* clean (010) face of orthorhombic NiSi (Pnma, shortest axis b), surface Ni atom (bonded to 4 Si, and to Cl of the adsorbate; 0.2 Å above the adsorbate-free surface's top heavy atom; one of 2 alike) beside intact adsorbed SiMeCl3, coverage 0.89 per nm²: PBEsol ΔSCF on r2SCAN+rVV10 geometries (remark: its lab check passed, but had no case like this; the thin slab distorts; the surface is metastable, as it has a lower form; its calibration, in a metal, may not carry over; at best metastable, as a reacted form is lower) Fermi-referenced Ni 2p3/2 XPS binding energy calibrated to a single measured peak 852.83 eV
* pristine NiAl (110) facet, surface Ni atom (bonded to 6 Al and 4 Ni, and to Al of the adsorbate; 0.2 Å below the adsorbate-free surface's top heavy atom) beside intact adsorbed AlCl3, coverage 1.08 per nm²: PBEsol ΔSCF on r2SCAN+rVV10 geometries (remark: its lab check passed, but had no case like this) Fermi-referenced Ni 2p3/2 XPS binding energy calibrated to a single measured peak 853.17 eV, Ni 2p3/2 binding energy shift relative to the substrate peak 0.30 eV